First-principles data

formula; symmetry; method; remark; net magnetic moment [μB per atom]
Ca8Y7Bi8TiSe32; C2/m; HSEsol; the magnetic order is undecided; 0.02
CaNiSi2; Cmcm; r2SCAN meta-GGA; -; 0.00
Sc4SbTe4; I4/m; r2SCAN+rVV10; -; 0.00
Pt3SnBi5; P31m; r2SCAN meta-GGA; -; 0.00
MnFe6Ge; P-6m2; r2SCAN meta-GGA; -; 1.29
La3Pd4Zn4; Immm; DFT (PBEsol); -; 0.00
Dy4Cd; I4/mmm; DFT (PBEsol); 4f moments left out; 0.00
double perovskite barium neodymium niobate; -; r2SCAN meta-GGA; 4f moments left out; 0.00